Q: What does r2SCAN meta-GGA give for MnNb4N5 (R-3m)?
A: The formation energy from the elements is -1.18 eV/atom.

Task: estimate the r2SCAN+rVV10 result for Tl₂CdTe₂ (No. 72).
Answer: formation energy from the elements -0.36 eV/atom

Task: estimate the r2SCAN+rVV10 result for PbBi₂O₄ (No. 2).
Answer: magnetic moment per atom 0.00 μB per atom

Task: estimate the r2SCAN meta-GGA result for EuCuOSe (P4/nmm).
Answer: density 7.34 g/cc, E_hull (compound itself excluded from the hull) -54 meV/atom, crystal binding energy relative to isolated atoms 4.71 eV/atom and electronic DOS g(E_F) 0.89 per eV per atom

Q: What does r2SCAN meta-GGA give for ReMnGe₃ (No. 116)?
A: The formation energy from the elements is 0.04 eV/atom.

Q: What does r2SCAN meta-GGA give for VCr₃ (No. 225)?
A: The shear modulus is 85 GPa and the Young modulus is 205 GPa.

Task: estimate the r2SCAN+U+rVV10 result for CrVCl₄ (No. 15).
Answer: formation energy from the elements -1.43 eV/atom

Task: estimate the HSE06 hybrid DFT result for KVWCl6 (P1).
Answer: magnetic moment per atom 0.00 μB per atom

Q: What does HSE06 hybrid DFT give for LiYCdAs₂ (No. 156)?
A: The magnetic moment per atom is 0.00 μB per atom.

Q: What does r2SCAN+U give for Ba2UTiO6 (Immm)?
A: The density is 7.28 g/cc and the E_hull (compound itself excluded from the hull) is 2 meV/atom.

Q: What does r2SCAN+rVV10 give for Pb2Mg5Se7 (R-3m)?
A: The volume is 22.7 A^3/atom.

Task: estimate the r2SCAN meta-GGA result for Mn₂IrPt (No. 123).
Answer: maximum local magnetic moment 3.79 Bohr magnetons, net magnetization 0.00 T, absolute DOS spin polarization at E_F 0.0 % and energy advantage of parallel spin alignment over the best alternative arrangement -117 meV per magnetic atom

Task: estimate the r2SCAN+U result for V₄NF₅ (No. 141).
Answer: maximum local magnetic moment 2.23 Bohr magnetons, net magnetization 0.00 T and energy advantage of parallel spin alignment over the best alternative arrangement -218 meV per magnetic atom

Task: estimate the HSE06 hybrid DFT result for NaLiS (No. 62).
Answer: computed direct band gap 4.41 eV

Task: estimate the r2SCAN meta-GGA result for SrBePH (P4/nmm).
Answer: formation energy from the elements -0.80 eV/atom

Q: What does GGA-PBE give for double perovskite La₂ZnRhO₆?
A: The maximum local magnetic moment is 0.47 Bohr magnetons, the net magnetization is 0.09 T, the absolute DOS spin polarization at E_F is 94 % and the energy advantage of parallel spin alignment over the best alternative arrangement is 8 meV per magnetic atom.

Q: What does r2SCAN+rVV10 give for TlI (No. 148)?
A: The magnetic moment per atom is 0.00 μB per atom.

Task: estimate the r2SCAN meta-GGA result for Mg₂Be₂ZrN₄ (No. 166).
Answer: density 4.19 g/cc, E_hull (compound itself excluded from the hull) 60 meV/atom and crystal binding energy relative to isolated atoms 5.31 eV/atom

Task: estimate the r2SCAN meta-GGA result for Sr₃NiRu₂O₉ (No. 15).
Answer: current spin polarization P (maximized over direction) 0.0 %, max. AM spin splitting 0.00 eV, mean altermagnetic spin-splitting energy ⟨ΔE⟩ 0.000 eV and energy of the lowest non-altermagnetic order relative to the lowest altermagnetic order -1.1 meV per magnetic atom

Q: What does r2SCAN meta-GGA give for Zr₂Co₂Pb (No. 65)?
A: The magnetic moment per atom is 0.00 μB per atom.

Q: What does r2SCAN meta-GGA give for TiFeCo₄Si₂ (No. 141)?
A: The formation energy from the elements is -0.53 eV/atom.

Task: estimate the r2SCAN meta-GGA result for Cu₂ZnSiSe₄ (No. 31).
Answer: electronic contribution to the dielectric constant from r2SCAN 7.89

Q: What does HSE06 hybrid DFT give for CsTlHfO₃ (No. 63)?
A: The magnetic moment per atom is 0.00 μB per atom.

Task: estimate the r2SCAN+rVV10 result for TlBiPo₂ (No. 227).
Answer: density 9.47 g/cc, E_hull (compound itself excluded from the hull) -7 meV/atom and crystal binding energy relative to isolated atoms 2.66 eV/atom

Q: What does HSE06 hybrid DFT give for BaZnF4 (Cmc21)?
A: The formation energy from the elements is -3.28 eV/atom.

Task: estimate the r2SCAN meta-GGA result for NaLa₂Ni₂N₃ (No. 139).
Answer: density 5.85 g/cc, crystal binding energy relative to isolated atoms 4.88 eV/atom and electronic DOS g(E_F) 0.411 per eV per atom

Task: estimate the r2SCAN meta-GGA result for Na₂MgBeF₆ (No. 225).
Answer: density 3.19 g/cc, E_hull (compound itself excluded from the hull) 115 meV/atom and crystal binding energy relative to isolated atoms 4.61 eV/atom

Task: estimate the PBEsol+DMFT at 600 K, paramagnetic result for Ru₂NbO₆ (No. 136) (double counting: following, kelvin: 600).
Answer: paramagnetic DMFT band gap 0.0 eV, DFT+DMFT mass enhancement factor 1.9, γ per formula unit (DMFT) 29.4 mJ/(mol K²), largest long-lived local moment along one axis in paramagnetic DMFT 0.7 Bohr magnetons and maximum instantaneous local moment along a single axis (DMFT) 1.61 Bohr magnetons

Task: estimate the r2SCAN+U result for RbCuCoF7 (P-1).
Answer: volume 13.5 A^3/atom

Task: estimate the HSE06 hybrid DFT result for BaSrHf₂O₆ (No. 121).
Answer: computed E_gap 5.51 eV

Q: What does r2SCAN meta-GGA give for LiWS₂ (No. 11)?
A: The bulk modulus is 90 GPa.

Task: estimate the HSE06 hybrid DFT result for Cs₂AgBiCl₆ double perovskite.
Answer: formation energy from the elements -1.45 eV/atom